Computed values

When CuMgRhZn [Pmmm] is calculated with TPSS, the density of states within about 0.2 eV of the Fermi level is 0.274 states/eV per atom and the mean Fermi velocity is 6.644 10⁵ m/s.
We ran MVS on Fe₃N₄Ni [P4̄3m] and found that its theoretical band gap is 0.00 eV.
We ran hybrid DFT (HSE06) on As₄B₃Ga₃P₂ [P3m1] (remark: doubtful) and found that its electron effective mass is 0.36 m_e.
When Rb2Pb3Te5 [C2/m] is calculated with hybrid DFT (HSE06) (remark: doubtful: the gap is so narrow that the bands may be inverted), the electron effective mass is 0.21 m_e.
When AgBr₃Fr₄ [Cmmm] is calculated with PET-MAD-S 1.6+D3(BJ) (machine-learned potential) (remark: doubtful: it relaxed to a cell whose proportions differ from the given one's by over 8%), the formation energy is -1.45 eV/atom.
We ran DFT-PBEsol on Mg4ZnSeTe4 [Cm] and found that its density is 4.067 g/cm³, its mean distance to the nearest neighbour is 2.649 Å, its lattice constant a is 14.68 Å, its lattice constant b is 4.421 Å, its lattice constant c is 10.84 Å and its β of the conventional cell is 119.2 °.
We ran r2SCAN+D3(BJ) on C₃H₉ISn [P2₁/m] (under 3 GPa pressure) and found that its change in volume is -20.81 %.
We ran WC on CO₂ [P4₂/mnm] (remark: doubtful: it includes the strain energy of another functional's geometry) and found that its formation energy is 0.06 eV/atom.
We ran mBEEF on Al₄CeGe₂Ir [P4/mmm] (remark: doubtful: the average over energy may be far from the value at the Fermi level itself, and can even change the other way) and found that its density of states within about 0.2 eV of the Fermi level is 0.724 states/eV per atom.
We ran DFT (r2SCAN) on Cu2InGaS4 [I-42m] (at 1.5 GPa) and found that its hole mass (harmonic mean over directions) is 0.374 m_e.
When Ce₂HfO₆ [P3̄m1] (-3% uniaxial deformation along [0001]) is calculated with DFT (r2SCAN), the lattice constant a is 3.809 Å, the lattice constant c is 8.842 Å, the density is 8.292 g/cm³, the mean distance to the nearest neighbour is 2.224 Å, the shortest distance from O to its first shell of neighbours is 2.078 Å and the longest distance from O to its first shell of neighbours is 2.698 Å.
When S₂Se₂Sn₅Te [R3m] (under 2 GPa pressure) is calculated with AM05, the theoretical band gap is 0.00 eV.